Computed values

ordered Ga₀.₈₇₅Al₀.₁₂₅As (F4̄3m), Pd_Al, alloy with ordered site occupancies by DFT-HSE06 (remark: a lower state may be missing) → lowest stable charge state -2 e
bare Ti(0001), C atom (in C4H10NSi; bonded to 2 H and Si, and to 3 Ti of the surface) of reacted SiMe2(NMe2)2 (split into C4H10NSi (on Ti), 2 × H (on Ti) and C2H6N (on Ti)), coverage 0.84 per nm² by r²SCAN ΔSCF on r²SCAN+rVV10 geometries (remark: not checked against measurements; other products may be lower) → C 1s CLS (reference: C bonded to 3 H and Si in gaseous BDMADMS, adsorbate-free surface WF added) -1.33 eV, initial-state part of the C 1s shift (relative to C bonded to 3 H and Si in gaseous SiMe2(NMe2)2, after adding the adsorbate-free surface's work function) 1.99 eV, final-state (screening) part of the C 1s shift (relative to C bonded to 3 H and Si in gaseous SiMe2(NMe2)2, after adding the adsorbate-free surface's work function) -3.32 eV
hexagonal La₂O₃, nearest-neighbor Va_O–Si_La pair, charge +3, at a 4-fold site of O, 6-fold site of O and a 4-fold site of O, C1 symmetry, local vibrational mode: the 3rd highest of 4, mainly a stretch of O-Si by PBEsol at r²SCAN's lattice (remark: its lab check passed, but had no case like this) → harmonic wavenumber ν̃ 757 cm-1
H* on P-precovered, Al/Rh-terminated RhAl(110) (7.9 P/nm²), slab area 1.01 × 10⁻¹⁴ cm² per cell by rev-vdW-DF2 (remark: this method missed its lab check on clean surfaces; the surface itself rearranges; the layer rearranges into a lower form than its reference; the search may have missed a lower arrangement of the layer) → E_form (ref. H₂(g)) 0.02 eV, ΔΔE_ads vs. clean surface (positive = weaker binding) 0.51 eV
amorphous ternary oxide containing indium and zinc in a mole ratio of 2 to 1, O atom (neighbours Zn at 2.03 Å (which has 4 O), In at 2.17 Å (5 O), In at 2.18 Å (5 O), In at 2.31 Å (5 O)), quenched sample no. 4, free of defects by r²SCAN ΔSCF (remark: not checked against measurements; a learned potential made the glass) → oxygen 1s core-level binding energy minus its mean value in the film without defects 0.55 eV
BH₃(ads) → BH₂(ads) + H(ads) on Ru(101̄5) at a B precoverage of 11.8 nm⁻², slab area 1.35 × 10⁻¹⁴ cm² per cell by r²SCAN+rVV10//rev-vdW-DF2 (remark: the same calculation in rev-vdW-DF2 missed its lab check on clean surfaces' barriers) → forward barrier Ea,fwd, referenced to the adsorbed reactant 0.18 eV, Ea,rev (from separately adsorbed products) 0.36 eV, transition-state energy relative to the gas-phase reactant -2.78 eV, change in transition-state energy from the clean surface, with both energies relative to the gas 0.38 eV
otherwise H-saturated Si(001)(2×1) containing rebonded SB steps, reaction Ge2H6(g) → Ge2H5* + H* (dissociative adsorption) at the two atoms of the upper terrace's last dimer (bare Si and bare Si), slab model with a 4.73 nm² lateral cell by HSE06-D3(BJ)//r²SCAN+rVV10 (remark: r2SCAN+rVV10 missed its lab check on barriers) → forward reaction barrier from the adsorbed state 0.15 eV, TS energy vs. separated reactants -0.38 eV, ΔE‡_rev 2.34 eV, overall reaction barrier, maximum energy rise from any state to a subsequent state 0.15 eV
Mo₂C (Pbcn), Ga_Mo by optB86b-vdW on r²SCAN geometries (remark: not checked against measurements) → heat of solution of gallium (references: bulk Ga and bulk Mo) 1.82 eV